We ran vdW-DF-cx on AlInMgO4 (space group R3m) and found that its lowest optical-branch frequency at the BZ center (negative for an imaginary mode) is 113.2 cm^-1.

When C3Cr2Ti2 (space group C2/m) is calculated with LDA, the density of electronic states g(E) within roughly 0.2 eV on either side of the Fermi level is 0.672 states/eV per atom.

When Cd2MgS3 (space group Immm) is calculated with HSE06, the ρ is 4.911 g/cc, the average nearest-neighbour interatomic distance is 2.660 Å, the a is 3.800 Å, the b-axis lattice constant is 5.379 Å, the c-axis length is 11.42 Å and the mean Cd-site bond distance (CN = 6) is 2.711 Å.

When RbBTiO4 (space group F-43m) is calculated with PET-OMat-S (machine-learned potential) (remark: without LO-TO splitting), the top zone-centre optical mode is 1022 cm^-1.

When SeTe5W3 (space group Cm) is calculated with r2SCAN+rVV10, the ρ is 9.311 g/cc, the average nearest-neighbour interatomic distance is 2.639 Å, the a is 6.066 Å, the b-axis lattice constant is 10.50 Å, the c-axis length is 7.374 Å and the interaxial angle β in the conventional cell is 105.6 degrees.

When ScZrN (space group P-6m2) (+0.75% biaxial strain in the (11-20) plane) is calculated with HSE06, the lowest optical-branch frequency at the BZ center (negative for an imaginary mode) is 48.29 cm^-1.

We ran LDA on AlAs4Ga5P2 (space group R3) (+2.4% [1-100] uniaxial strain) and found that its calculated minimum direct band gap is 0.631 eV.

When cubic perovskite LiO3Ta is calculated with HSE06, the calculated VBM–CBM gap is 3.80 eV. Measurements on LiO3Ta (R3c) find a band gap of 4.7 eV.

When Sc5SbAs4 (space group Immm) is calculated with LDA, the V/N is 20.1 Å^3/atom.

We ran r2SCAN+rVV10 on MgIr2Ga (space group P4/mmm) (+0.75% biaxial strain in the (100) plane) and found that its density of electronic states g(E) within roughly 0.2 eV on either side of the Fermi level is 0.252 states/eV per atom, its average Fermi velocity is 9.521 10⁵ m/s, its energy difference ΔE with respect to the unstrained lattice is 1.869 meV atom⁻¹ and its half-trace of the in-plane stress tensor (compression negative) is 2.901 GPa.

We ran r²SCAN on InLaN3Sc (space group P2/m) and found that its orientationally averaged effective hole mass (harmonic average) is 0.578 mₑ.

We ran HSE06 on ordered InSb0.25As0.75 (space group Pm-3m) (remark: doubtful: the k-mesh, or the interpolation on it, may be too coarse) and found that its density of electronic states g(E) within roughly 0.2 eV on either side of the Fermi level is 0.362 states/eV per atom.

We ran LDA on Ca2NiPd (space group Fm-3m) (remark: without LO-TO splitting) and found that its top zone-centre optical mode is 227 cm^-1.

We ran HSE06 on ordered Ba0.5Ca0.5AgAs0.5P0.5 (space group C2/m) and found that its calculated minimum direct band gap is 0.635 eV.

When ordered W0.6Mo0.4C (space group P-6m2) is calculated with PBEsol, the compression modulus is 394 GPa.

When LaCu2HgSi (space group I4mm) (on the lattice of LaZn2HgSi) is calculated with PET-OMat-S (machine-learned potential), the lowest optical-branch frequency at the BZ center (negative for an imaginary mode) is 45.97 cm^-1.